Simulation summary

formula  space group  system  functional  G [GPa]  tensile modulus [GPa]
Gd11YAl20O48  F222  -  DFT (r2SCAN)  109  273
Er2Co2Sn  Immm  -  DFT (r2SCAN)  41  106
NaGe2N3  Cmc21  -  DFT (r2SCAN)  84  213
KLuGe2O6  C2/c  -  DFT (r2SCAN)  48  123
ErAlGeO5  Pbam  -  DFT (r2SCAN)  111  282
Hf3MnN  Cmcm  -  DFT (r2SCAN)  89  219
MnIr5  C2/m  -  DFT (r2SCAN)  192  479
Cr3Rh7  C2/m  -  DFT (r2SCAN)  138  343
Zr6N5  C2/m  -  DFT (r2SCAN)  124  315
LaRh3  Pm-3m  -  DFT (r2SCAN)  63  165
CuMg2V2O8  P21/c  -  r2SCAN+U+rVV10  63  160
ScTa2C3  C2/m  -  DFT (r2SCAN)  216  514
Zr3O2  R-3m  -  r2SCAN+rVV10  62  168
Cd4ZnTe5  I-4m2  -  r2SCAN+rVV10  15  41
CrMn2AlB4  Pmmm  non-spin-polarized  DFT (r2SCAN)  194  470
K6BaBr8  Fm-3m  -  r2SCAN+rVV10  8  19
Ac2SnTe  P4/mmm  -  DFT (r2SCAN)  25.4  64.9
BiCuP2Te6  R-3  -  r2SCAN+rVV10  13  33
FeSiB  Pnnm  -  DFT (r2SCAN)  101  248
Sr3Pd2Au3  Cmcm  -  DFT (r2SCAN)  17  46
Ti7RuAl24  P4/mmm  -  DFT (r2SCAN)  97  228
Cu16Cd7Sn8WTe16S16  Cm  -  r2SCAN+rVV10  19  51
NaCuIn2Te4  I-4  -  r2SCAN+rVV10  10  28
Sr3MoO6  R-3  -  r2SCAN+rVV10  31  85